{"formula": "AgRbPS3", "sg": "C2/m", "xc": "r2SCAN, harmonic", "lowest Γ-point optical phonon frequency (r2SCAN, negative if imaginary) [cm⁻¹]": 42, "highest q = 0 phonon frequency from the analytic part of the r2SCAN dynamical matrix [cm⁻¹]": 619, "minimum r2SCAN phonon frequency at cell-doubling zone-boundary points (negative if imaginary) [cm⁻¹]": 19, "softest unstable phonon frequency calculated with the r2SCAN functional (negative, or 0 if there is none) [cm⁻¹]": 0, "highest r2SCAN phonon frequency [cm⁻¹]": 631, "average phonon frequency (r2SCAN) [cm⁻¹]": 211}
{"formula": "Ni2LaB2", "sg": "I4/mmm", "case": "spin-orbit: if heavy", "xc": "phonons alone in r2SCAN, at 300 K", "intrinsic (phonon-limited) resistivity ρe-ph at room temperature (r²SCAN plus SOC correction, if any) [uOhm cm]": 21.57, "r2SCAN electron mean free path at room temperature, including any spin-orbit correction [nm]": 4.9}